DFT results

Q: What does HISS+SOC give for a (11-20)-oriented rhombohedral CdZn4S2Te3 surface (#160) (film 4.2 angstroms in thickness)?
A: The electron affinity (EA) is 2.86 eV.

Q: What does PBEsol give for a (110)-oriented tetragonal Ti2Pt2GaSb surface (#122) (film 4.3 angstroms in thickness)?
A: The work function φ is 4.25 eV.

Q: What does r2SCAN+rVV10 give for a (110)-oriented cubic RuCoGaGe surface (#216) (film 4.2 angstroms in thickness)?
A: The electronic DOS in a window of about ±0.2 eV centered on the Fermi energy is 0.619 states/eV per atom, the near-EF spin polarization is -42.03 % and the highest spin moment of any atom is 1.408 μ_B.

Q: What does r²SCAN give for a neutral O vacancy defect in cubic barium yttrium oxide (#227) (28-site supercell, all Δμ = 0 relative to the elemental phases)?
A: The energy of formation is 6.66 eV.

Q: What does PBEsol give for Cu-site Mo (site 1 of 2) in kesterite CZTSe (1 in every 8 substituted)?
A: The ΔE_sub is 2.25 eV.

Task: estimate the LDA result for a (11-20)-oriented trigonal HfZrBiSb surface (#164) (film 4.1 angstroms in thickness) (remark: doubtful: it includes the strain energy of another functional's geometry).
Answer: specific surface energy 1.05 J/m2

Task: estimate the LDA result for Al-site In in gamma-titanium aluminide (1 in every 16 substituted) (remark: doubtful: it includes the strain energy of another functional's geometry).
Answer: ΔE_sub 0.43 eV

Task: estimate the HSE06 result for a neutral Y vacancy defect (next to 2 Al and 4 Cl) in triclinic Y4AlCl5 (#2) (calculated in a cell of 30 atoms).
Answer: electronic DOS in a window of about ±0.4 eV centered on the Fermi energy 0.265 states/eV per atom

Task: estimate the HSE06 result for C substituting for N (site 3 of 6) in ZrTiN2 (P4mm) (1 in 24) (remark: doubtful: it includes the strain energy of another functional's geometry).
Answer: ΔE_sub 1.61 eV

Task: estimate the r²SCAN result for a (10-10)-oriented hexagonal La3Pd2CuIn3 surface (#189) (film 6.6 angstroms in thickness).
Answer: work function φ 2.57 eV

Task: estimate the r²SCAN result for neutral antisite Cd on the Hg sublattice (site 2 of 2) in monoclinic Cd2Hg3Te5 (#8) (calculated in a cell of 30 atoms).
Answer: average outward breathing displacement of the defect's nearest neighbours -0.007 angstrom and max. displacement of host atoms 0.008 angstrom

Task: estimate the HSE06 result for a (100)-oriented D022 WNi3 surface (film 7.1 angstroms in thickness) (remark: doubtful: it includes the strain energy of another functional's geometry).
Answer: specific surface energy 2.82 J/m2

Task: estimate the SG4 result for a 2D form of orthorhombic scandium oxychloride (#59) (3-layer slab).
Answer: valence band maximum below the vacuum level 8.14 eV

Q: What does PBEsol give for BaNi4Ga6 (P-6m2)?
A: The electronic DOS in a window of about ±0.4 eV centered on the Fermi energy is 0.429 states/eV per atom.

Task: estimate the HSE06 result for Zn-site Cu (site 5 of 5) in monoclinic MgZn7SSe7 (#8) (Cu doping level: 14.3%) (remark: doubtful).
Answer: total magnetic moment per cell 0.000 μ_B and highest spin moment of any atom 0.000 μ_B

Task: estimate the HSE06 result for neutral antisite Ge on the Sc sublattice (next to 2 As, 1 Ge and 3 Te) in triclinic Sc6GeAs2Te3 (#2) (calculated in a cell of 36 atoms).
Answer: electronic DOS in a window of about ±0.4 eV centered on the Fermi energy 0.288 states/eV per atom